{"formula": "YAlScGaN4", "sg": "Cm, monoclinic", "xc": "LDA", "me* [m₀]": 0.43}
{"formula": "CaCd3C4O12", "sg": "P-1, triclinic", "xc": "r²SCAN", "me* [m₀]": 0.69}
{"formula": "Mg3CdZn4Se8", "sg": "P3m1, trigonal", "xc": "revPBE+D3(BJ)", "me* [m₀]": 0.12}
{"formula": "scandium orthoaluminate", "sg": "R3c, rhombohedral", "xc": "PBEsol", "remark": "doubtful", "me* [m₀]": 2.71}
{"formula": "Sb4S3Te2Se", "sg": "Pm, monoclinic", "xc": "r²SCAN", "me* [m₀]": 0.27}
{"formula": "HfSSe", "sg": "C2/m", "case": "sheet, 1 layer", "xc": "r²SCAN+D3(BJ)", "remark": "doubtful: the k-points may have missed a band edge, or a crossing of bands", "me* [m₀]": 0.41}
{"formula": "bulk Janus 3R-MoSSe", "xc": "LDA", "me* [m₀]": 0.58}
{"formula": "Se5S4", "sg": "P1, triclinic", "xc": "PBE+D3(BJ)", "me* [m₀]": 0.22}
{"formula": "zircon-type scandium(III) phosphate", "xc": "PBEsol", "remark": "doubtful", "me* [m₀]": 2.41}
{"formula": "Mg2ZrO4", "sg": "I-42d", "xc": "r²SCAN", "me* [m₀]": 0.46}
{"formula": "SrBaPbF6", "sg": "P3m1, trigonal", "xc": "PBE", "me* [m₀]": 0.72}
{"formula": "Al6As3Sb2P", "sg": "Cm, monoclinic", "xc": "PBE", "remark": "doubtful", "me* [m₀]": 0.32}
{"formula": "Al3InGa2As6", "sg": "P1, triclinic", "xc": "r²SCAN", "me* [m₀]": 0.10}
{"formula": "RbKZn2F6", "sg": "Fm-3m, cubic", "xc": "PW91", "me* [m₀]": 0.43}
{"formula": "ScInN2", "sg": "R-3m", "xc": "PBE", "me* [m₀]": 0.71}
{"formula": "β-indium(II) selenide", "case": "atomically thin sheet, 1-layer slab", "xc": "r²SCAN+D3(BJ)-ATM", "me* [m₀]": 0.20}